Simulation summary

H2O2/F⁻ oxidation of the Si-Si bond in the silicon cluster model SiHF2-SiH3, in water, stepwise oxidation mechanism, with 3 additional explicit waters, etchant as a preformed complex at 1 M / LC-ωPBE-D3(BJ)/SMD//B3LYP-D4 (remark: this method missed its lab check; the change with temperature is unreliable) / log10 of the Eyring rate constant per bond (s⁻¹) at 80 °C and 1 M preassociated etchant: 1.4
B–O bond breaking by OH⁻(aq) in the B(OH)2-OSi(OH)3 cluster model of borosilicate glass, associative path, 1 extra explicit water, 1 M etchant / DLPNO-CCSD(T)/CBS//B3LYP-D4 plus ωB97M-V/SMD solvation (remark: this method missed its lab check; the change with temperature is unreliable; with so few waters the barrier may be far off) / log10 of the Eyring rate constant per bond (s⁻¹) at 80 °C and 1 M etchant: 5.4
the aqueous oxidation of the Si-Si bond of SiH(OSiH3)2-SiH3 (a cluster model of silicon's native oxide) by H2O2 with HF, 3 further explicit waters, etchant at 1 mol/L, its parts already together, one-step oxidation / r2SCAN-D4/SMD//B3LYP-D4 (remark: this method missed its lab check; the change with temperature is unreliable) / log10 of the Eyring rate constant per bond (s⁻¹) at 80 °C and 1 M preassociated etchant: 2.7
HCl-induced Nb–N bond rupture in the oxidized niobium nitride surface model NbO(OH)2-NHNbO(OH)2 under aqueous conditions, 3 extra explicit H2O, [preassociated etchant] = 1 M, via initial coordination of the entering group to the metal / PBE0-D3(BJ)/SMD//B3LYP-D4 (remark: this method missed its lab check; the change with temperature is unreliable; the metal has fewer neighbors than in many solids, so may react far more easily than its film; the metal may hold too few waters; ωB97M-V's barriers on metals are below measured ones; forms with a further bridge, which can be much lower, were left out) / log10 of the Eyring rate constant per bond (s⁻¹) at 80 °C and 1 M preassociated etchant: 8.3
the aqueous cleavage of the Cd-S bond of Cd(OH)(H2O)2-SH (a cluster model of CdS) by HCl, 3 further explicit waters, etchant at 1 mol/L, its parts already together, a path on which the metal first binds the new group / LC-ωPBE-D3(BJ)/SMD//B3LYP-D4 (remark: this method missed its lab check; the change with temperature is unreliable; the metal has fewer neighbors than in many solids, so may react far more easily than its film; the metal may hold too few waters; ωB97M-V's barriers on metals are below measured ones) / log10 of the Eyring rate constant per bond (s⁻¹) at 80 °C and 1 M preassociated etchant: 3.9
the aqueous cleavage of the Sc-O bond of ScF2(H2O)-OSc(OH)2(H2O) (a cluster model of Sc2O3) by F⁻, 3 further explicit waters, etchant at 1 mol/L, a path on which the metal first binds the new group / ωB97M-V/C-PCM//B3LYP-D4 (remark: this method missed its lab check; the change with temperature is unreliable; the metal has fewer neighbors than in many solids, so may react far more easily than its film; the metal may hold too few waters; ωB97M-V's barriers on metals are below measured ones; forms with a further bridge, which can be much lower, were left out) / log10 of the Eyring rate constant per bond (s⁻¹) at 80 °C and 1 M etchant: 4.6
Si-N bond-breaking reaction in wet etching of silicon nitride by aqueous H3PO4 plus H3O⁺ (cluster model Si(NHSiH3)2(OH)-NHSiH3), explicit solvation by 3 extra waters, 1 molar etchant in preassociated form, associative channel / PBE0-D3(BJ)/SMD//B3LYP-D4 (remark: this method missed its lab check; the change with temperature is unreliable; ωB97M-V's Si-N barriers are far below those from measured etch rates) / log10 of the Eyring rate constant per bond (s⁻¹) at 80 °C and 1 M preassociated etchant: 4.4 / log10 of the Eyring rate constant per bond (s⁻¹) at 160 °C and 1 M preassociated etchant: 4.0
the aqueous cleavage of the Ga-As bond of GaCl2(H2O)-AsH2 (a cluster model of GaAs) by HBr, 3 further explicit waters, etchant at 1 mol/L, its parts already together, a path on which the metal first binds the new group / ωB97M-V/C-PCM//B3LYP-D4 (remark: this method missed its lab check; the change with temperature is unreliable; the metal has fewer neighbors than in many solids, so may react far more easily than its film; the metal may hold too few waters; ωB97M-V's barriers on metals are below measured ones) / log10 of the Eyring rate constant per bond (s⁻¹) at 80 °C and 1 M preassociated etchant: 4.7
Ge–O bond cleavage in Ge(OGeH3)2(OH)-OGeH3 (a cluster model of GeO2) by HF in aqueous solution, plus 3 explicit H2O, etchant conc. 1 M, proceeding associatively / PBE0-D3(BJ)/SMD//B3LYP-D4 (remark: this method missed its lab check; the change with temperature is unreliable) / log10 of the Eyring rate constant per bond (s⁻¹) at 80 °C and 1 M etchant: 4.3
Si-H bond scission in SiH2(SiH3)-H by HF plus H3O⁺ in aqueous solution (model of silicon), direct reaction with 1 M pre-associated etchant without forming an adduct, 3 extra explicit solvent waters / DLPNO-CCSD(T)/CBS//B3LYP-D4 plus ωB97M-V/SMD solvation (remark: this method missed its lab check; the change with temperature is unreliable) / log10 of the Eyring rate constant per bond (s⁻¹) at 80 °C and 1 M preassociated etchant: -4.6
Si–Si bond oxidation in Si(SiH3)(OH)2-SiH3 (Si cluster model) by aqueous HO2⁻, 6 extra explicit H2O, [etchant] = 1 M, multistep oxidation pathway / r2SCAN-D4/SMD//B3LYP-D4 (remark: this method missed its lab check; the change with temperature is unreliable) / log10 of the Eyring rate constant per bond (s⁻¹) at 80 °C and 1 M etchant: 7.3
the aqueous cleavage of the B-O bond of B(OH)2-OSi(OH)3 (a cluster model of borosilicate glass) by water, 2 further explicit waters, in pure water, associative path / LC-ωPBE-D3(BJ)/SMD//B3LYP-D4 (remark: this method missed its lab check; the change with temperature is unreliable) / log10 of the per-bond transition state theory rate in s⁻¹ at 80 °C in pure H2O: 0.9 / log10 of the per-bond transition state theory rate in s⁻¹ at 160 °C in pure H2O: 1.3